Computed values

1. P63mc CdBr2(0001) [4H polytype] on P-3m1 TiS2(0001): r2SCAN+rVV10 with HSE06 band edges valence offset (film less substrate) -1.69 eV, conduction offset (film less substrate) 1.59 eV
2. ZrS₃/Cu₂WS₄ heterobilayer: r2SCAN+rVV10 binding energy 13.2 meV/Å², spacing 3.30 Å, interface dipole -0.0344 eV
3. GeSe(100) covered by RbAgO(110): r2SCAN+rVV10 work of separation 0.373 J/m², shortest distance across 2.91 Å, interface dipole -1.18 eV
4. hexagonal Si₃N₄(10-10) covered by Ho(10-11): r2SCAN+rVV10 shortest distance across 2.24 Å, interface dipole -1.49 eV
5. GaAs/Al₀.₃₁₂₅Ga₀.₆₈₇₅As₀.₉₃₇₅Sb₀.₀₆₂₅ interface, strained to GaAs (001): HSE06+SOC electron barrier from the first layer into the second 0.202 eV, hole barrier from the first layer into the second 0.0505 eV, computed first layer's gap 1.30 eV, computed second layer's gap 1.56 eV
6. Ti3Si2 (P4/mbm): r2SCAN volume 15 Å³ per atom
7. P4/nmm WO3(001) on I41/a CaWO4(001): r2SCAN+rVV10 with HSE06 band edges valence offset (film less substrate) -0.750 eV, conduction offset (film less substrate) -4.67 eV
8. Ge₂Sb₂Te₅(0001)/GeS(100) heterointerface: r2SCAN+rVV10 with HSE06 band edges valence offset (film less substrate) 0.355 eV, conduction offset (film less substrate) -1.00 eV
9. GaSb(110) covered by Mg(10-10): r2SCAN+rVV10 shortest distance across 2.64 Å, interface dipole -0.744 eV
10. Cu₃TaS₄(110) covered by MgCl₂(0001): r2SCAN+rVV10 work of separation 0.170 J/m², shortest distance across 2.39 Å, interface dipole -0.985 eV
11. Zn₀.₁₂₅Mg₀.₈₇₅Se₀.₇₅Te₀.₂₅/Zn₀.₁₂₅Mg₀.₈₇₅Te interface, strained to CdSe₀.₇₅Te₀.₂₅ (001): HSE06+SOC electron barrier from the first layer into the second 0.616 eV, hole barrier from the first layer into the second -0.412 eV, computed first layer's gap 2.64 eV, computed second layer's gap 2.84 eV
12. P63mc ZnO(0001)A on P-3m1 SnS2(0001): r2SCAN+rVV10 with HSE06 band edges valence offset (film less substrate) -0.912 eV, conduction offset (film less substrate) -0.673 eV
13. PdS(110) covered by TiSi₂(001) [Cmcm]: r2SCAN+rVV10 (remark: this method failed a lab check: work of separation) work of separation 1.90 J/m²
14. monolayer α-In2Se3 (tetrahedral In down) on NbSe2: r2SCAN+rVV10 unrelaxed work of separation 0.252 J/m², spacing 3.40 Å, work function of the contact 5.78 eV, change of vacuum level on adding the sheet 0.856 eV
15. cubic ZnS(110) covered by ScPd₃(110): r2SCAN+rVV10 (remark: this method failed a lab check: work of separation) work of separation 2.06 J/m²
16. AlGa₃N₄(010) [wurtzite (11-20)] covered by RhSi(100): r2SCAN+rVV10 shortest distance across 1.75 Å, interface dipole 0.241 eV
17. CuAl₂(101) covered by VN(100): r2SCAN+rVV10 work of separation 1.68 J/m², shortest distance across 1.90 Å, contact potential -1.04 eV
18. Fm-3m KF(100) on R-3m AgScO2(01-12): r2SCAN+rVV10 with HSE06 band edges valence offset (film less substrate) -3.50 eV, conduction offset (film less substrate) 1.37 eV
19. ReW₂C₃ (P-6m2): r2SCAN computed band gap 0.0 eV
20. cubic CuI(110) covered by LaPd₃(110): r2SCAN+rVV10 (remark: this method failed a lab check: work of separation) work of separation 1.51 J/m²
21. C₄₉-TiSi₂ contact to Ga₂AsSb(110): r2SCAN interface energy 0.861 J/m²
22. ScLaSrSiO₆ (F-43m): r2SCAN net moment 0.0 μB per atom
23. Nb₃Au(100) covered by AlB2-type YSi₂(10-11): r2SCAN+rVV10 work of separation 3.24 J/m², shortest distance across 2.43 Å, contact potential -0.422 eV
24. NbSe₂(0001)/PbF₄(001): r2SCAN+rVV10 with HSE06 band edges (remark: this method failed a lab check: a barrier's change between two metals on one substrate) electron barrier 0.00567 eV, hole barrier 3.75 eV